formula & symmetry & case & method & remark & result \\
\hline
overall reaction Mo(PF3)6(g) + 8/3 SiH3Cl(g) -> MoSi2(s) + 2/3 SiCl4(g) + 6 PF3(g) + 4 H2(g) & - & - & ωB97M-V with measured sublimation enthalpies and rev-vdW-DF2's formation energy of the solid & this method missed its lab check & heat of reaction at 298 K (ΔH) 0.40 eV \\
gaseous Si(OH)(OEt)2 & - & name: diethoxo(hydroxo)silicon & binary-encounter-Bethe (BEB) theory on Hartree-Fock orbitals with an ωB97M-V threshold & this method missed its lab check & peak total electron-impact ionisation cross-section 17.6 Å² \\
HfZrO4 & Cmmm & Ca on Zr's site, in the growth that favours it most, with chemical potentials relative to the elements of -5.74 eV for Ca and -9.04 eV for Zr & r2SCAN with HSE06 band edges + a polaron self-interaction correction & the host itself is unstable; the chemical potentials are unsure; not checked against measurements & formation energy at the VBM for charge state -1 4.45 eV \\
amorphous InGaZnO4 of low density (4.75 g/cm³) & - & O atom (bonded to 2 In and 1 Zn; to 2 In and 2 Zn without the defect; 2.72 Å from the defect) at an O vacancy holding one H (charge -1; as H on metal; the missing O was bonded to 3 In; nearest metals In at 1.7 Å, In at 1.7 Å, In at 2.2 Å, Zn at 3.1 Å and Zn at 3.3 Å) & HSE06 on r2SCAN geometries & such values missed their lab check; a learned potential made the glass; it may ionize in a larger cell; metals trap two of the electrons, and in HSE06 such forms are almost never as stable as charge +1 & C_Q (e²qQ/h) of ¹⁷O 3.62 MHz \\
hydroxyl-terminated hexagonal La2O3(0001) with a surface OH density of 10.0 nm⁻² & - & Cl atom (bonded to Hf; accepting an H bond from O) of intact adsorbed HfCl4, coverage 0.83 per nm² & HSE06 ΔSCF on r2SCAN+rVV10 geometries & its lab check passed, but had no case like this; one of several forms of this termination; the surface is metastable, as it has a lower form; a bond of the surface opens; a little less sure, as it converged slowly & Cl 2p3/2 core ionization energy (relative to the vacuum level of the surface with no adsorbate, calibrated using one experimental peak) 202.33 eV \\
Ru & No. 225 & in hydrostatic tension & r²SCAN & run without spin, though a magnetic state lies lower at the highest stress; past the first instability in r2SCAN & E_strain at 4% mean linear strain 172.3 meV/atom; E_strain at 6% mean linear strain 361.3 meV/atom; E_strain at 8% mean linear strain 598.3 meV/atom; E_strain at 10% mean linear strain 871.1 meV/atom; E_strain at 12% mean linear strain 1169.3 meV/atom; E_strain at 14% mean linear strain 1484.9 meV/atom \\
elementary step COH* + * → CO* + H* on Rh(100) & - & - & rev-vdW-DF2 & this method missed its lab check & activation barrier relative to the adsorbed reactant 0.95 eV \\
slab model of the orthorhombic Pca21 HfO2 (011) surface (free-standing, 8 cation layers) & - & polar axis c, with 1 × (3 O replaced by 2 N) on each face per 37 Å² cell & one-shot HSE06 on r2SCAN+rVV10 orbitals and geometries & not checked against measurements; includes the effect of the field from its faces' net charge; the bare film is only metastable & formation energy from the clean slab per 2 N substituted for 3 O (NH3 consumed, H2O released, negative if exothermic) 3.615 eV \\
Hacac on Ir(100) & - & Hacac: acetylacetone (enol) & optB88-vdW//rev-vdW-DF2 & the same calculation in rev-vdW-DF2 missed its lab check on binding energies & harmonic-oscillator adsorption free energy at 10 Pa, 200 °C -0.64 eV; harmonic-oscillator adsorption free energy at 10 Pa, 300 °C -0.32 eV; harmonic-oscillator adsorption free energy at 10 Pa, 400 °C 0.00 eV \\
bare GaN(10-10) & - & Ti atom (bonded to 4 Cl, and to 2 N of the surface) of intact adsorbed TiCl4, coverage 1.01 per nm² & r2SCAN ΔSCF on r2SCAN+rVV10 geometries & not checked against measurements; partly dissociated, with a bond stretched by over 18%; less sure, as electrons probably drifted into a level that the hole pulls down; less sure for a transition metal in a compound & Ti 2p3/2 chemical shift referenced to the titanium atom bonded to 4 Cl in the free TiCl4 molecule -2.97 eV; core-hole screening part of the Ti 2p3/2 CLS relative to Ti coordinated to 4 Cl in an isolated TiCl4 molecule -2.69 eV \\
single W adatom on the Ta(110) surface whose outermost layer is one-quarter Au & - & - & GGA-PBEsol & not checked against measurements; the added element's arrangement is assumed & surface migration energy by the hopping mechanism, easiest direction 1.437 eV; activation barrier for atomic exchange between the adatom and the surface layer 1.047 eV \\
reaction Ti(CH3CH(CH3)O)4* → Ti(CH3CH(CH3)O)3* + CH3CH(CH3)O* on Si-terminated C54-TiSi2(111) precovered with 2.8 CH3CH(CH3)O per nm² & - & 1.82 nm² cell & RPBE//rev-vdW-DF2 & the surface itself rearranges; the search may have missed a lower arrangement of the layer & transition-state energy referenced to the vapor-phase reactant 4.03 eV \\
a Ga vacancy near the interface of pseudomorphic Al0.5Ga0.5N on GaN(0001) & - & 4.2 Å into the GaN from interface 2, the N face, (000-1), of GaN against Al0.5Ga0.5N, at a site bonded to 4 N & r²SCAN & one site in one model; one charge is only metastable; the defect moves or rebonds away from this site; a broken-symmetry spin state; the same calculation in HSE06 missed its lab check & +2/+1 CTL relative to the GaN VBM -0.06 eV \\
4H-SiC & - & F substitutional on C complexed with a vanadium substitutional on Si, 4H polytype, charge +3, spin 1/2, on the quasi-cubic site of C and the quasi-cubic site of Si, about C1 symmetry, nucleus: F with 1 Si at 1.82 Å, part of the defect, 2.82 Å from the atom with the most spin & HSE06 & rough, as it's sensitive to the k-mesh; in a test radical the isotropic part was over 25% off the all-electron value & a_iso(¹⁹F) 2.00 MHz; axial component b of the fluorine-19 hyperfine interaction (A∥ = a_iso + 2b) 2.31 MHz \\
amorphous In-Ga-Zn oxide (In:Ga:Zn = 2:1:2) & - & O atom (bonded to 1 In, 1 Ga and 2 Zn; 3.34 Å from the defect) at an O vacancy (charge +2; the missing O was bonded to 2 In and 1 Ga; nearest metals Ga at 2.0 Å, In at 2.2 Å, In at 2.5 Å, Ga at 3.3 Å and Zn at 3.6 Å) & r²SCAN & not checked against measurements; a learned potential made the glass; includes a lasting rearrangement of the glass; without the cell's charged background, about 0.2 eV higher per unit of positive charge; with the core hole its sign may differ & initial-state O 1s core-level binding energy shift relative to the O average in the defect-free film 0.30 eV; O 1s binding energy shift in the initial-state approximation, relative to the same atom without the defect -0.19 eV \\
clean amorphous Al2O3 & - & C atom (in CF; bonded to F, and to O and Al of the surface) of reacted CF2 (split into CF (on Al and O) and F (on Al)), coverage 0.90 per nm² & r2SCAN ΔSCF on r2SCAN+rVV10 geometries & not checked against measurements; one small patch, and a learned potential made the glass; other products may be lower; less sure, as electrons probably drifted into a level that the hole pulls down & C 1s chemical shift referenced to the carbon atom bonded to 2 F in the free CF2 molecule -3.04 eV; core-hole screening part of the C 1s CLS relative to C coordinated to 2 F in an isolated CF2 molecule -2.54 eV \\
Mo diffusion along the coincidence interface of Ir(111) with O-terminated α-quartz SiO2(0001) & - & matched at 13:4 surface cells, rotated by 13.9°, SiO2 strained by -0.4% and -0.4% & GGA-PBEsol & the same calculation in r2SCAN missed its lab check; an idealized interface; metastable, as the host can rebuild around the defect & energy penalty for Mo as an interstitial or interstitialcy relative to its most stable state there 0.96 eV \\
diamond-cubic Ge & Fd-3m & N on Ge's site next to a vacancy of Ge, at the measured lattice, charge -1 & r²SCAN & such values missed their lab check; the ground state's spin is unsure; one k-point can split like atoms by about 0.3 eV & Ge 2p ΔBE (initial state, defective minus perfect crystal, 3-atom average at 2.6 Å from the defect center) 0.30 eV; Ge 2p XPS binding energy shift from the pristine host (initial-state approximation, one atom 2.9 Å away from the defect center) -0.85 eV; Ge 2p ΔBE (initial state, defective minus perfect crystal, 2-atom average at 3.0 Å from the defect center) 0.03 eV; Ge 2p ΔBE (initial state, defective minus perfect crystal, 2-atom average at 3.9 Å from the defect center) -0.09 eV; average initial-state Ge 2p core-level shift (CLS, binding-energy scale) from pristine bulk for 2 atoms in the shell 4.0 Å from the defect center, lower in value of the shell's 2 environments -0.09 eV; initial-state Ge 2p core-level binding energy shift relative to the pristine crystal, averaged over 2 atoms at 4.0 Å from the defect center (higher value of 2 inequivalent site types at that distance) 0.00 eV \\
amorphous In-Ga-Zn oxide (In:Ga:Zn = 1:2:1) & - & In atom (bonded to 5 O; 3.24 Å from the defect) at an O vacancy (charge +2; the missing O was bonded to 1 In and 2 Ga; nearest metals Ga at 2.1 Å, Ga at 2.3 Å, In at 3.2 Å, In at 3.4 Å and Ga at 3.5 Å) & r²SCAN & not checked against measurements; a learned potential made the glass; the structure isn't a minimum in HSE06; includes a lasting rearrangement of the glass; without the cell's charged background, about 0.2 eV higher per unit of positive charge; with the core hole its sign may differ & initial-state In 1s core-level binding energy shift relative to the In average in the defect-free film -0.15 eV; In 1s binding energy shift in the initial-state approximation, relative to the same atom without the defect 0.05 eV \\
gas-phase insertion reaction of SiF2 with GeH4 giving GeH3SiHF2 & - & - & ωB97M-V//ωB97X-D3(BJ) & - & Eckart-barrier tunneling enhancement factor at the highest saddle point at 100 °C 1.3; Eckart-barrier tunneling enhancement factor at the highest saddle point at 200 °C 1.2; Eckart-barrier tunneling enhancement factor at the highest saddle point at 300 °C 1.1; Eckart-barrier tunneling enhancement factor at the highest saddle point at 400 °C 1.1 \\
RuSi & No. 221 & vacancy-mediated migration of Au, on Si's site, paired with a vacancy of Si, rich limits set by the pure elements or spontaneous vacancies, ignoring other compounds & r²SCAN & this method missed its lab check; may not be converged with the cell's size; diffusion in real samples may be far faster & Q with thermal equilibrium vacancies (Ru-rich limit) 2.38 eV; Q with thermal equilibrium vacancies (Si-rich limit) 2.65 eV \\
Zn solute occupying a host-atom site in the Σ5 (310)/[001] symmetric tilt GB of fcc Cu & - & one Zn atom per 0.20 nm² of boundary, pulled along its normal at 0 K with the lateral lattice held, 40-site bicrystal 3.6 Å across at its narrowest with boundaries 12 Å apart, strain counted from the clean bicrystal's length, tension positive & RPBE & not fully relaxed & stress along the loading direction at 16.5% strain 8.4 GPa; stress along the loading direction at 18% strain 8.3 GPa \\
Si on Ga's site with added H near the interface of amorphous Al2O3 on β-Ga2O3(-201) & - & 2.3 Å into the β-Ga2O3 from interface 1 & HSE06 & one site in one model; its depth differs with its charge & M_tot (spin) for charge state +2 0.00 μ_B \\
Al2O3 on In3GaZn2O8 (both amorphous) & - & O atom (bonded to 1 H at 0.97 Å and 2 Al at 1.79 to 1.85 Å; bonded to the added H; 3.8 Å into the amorphous Al2O3 from the interface) at an O vacancy with added H (charge +3; 4.7 Å into the amorphous Al2O3 from the interface) in a stack & r2SCAN ΔSCF on HSE06 geometries & atoms' shifts narrowly missed their lab check; one small model of the interface; includes a wider rearrangement of the stack; atoms move off their sites; the passivant doesn't stay bonded at the defect & O 1s chemical shift relative to the same atom in the absence of the defect 2.75 eV \\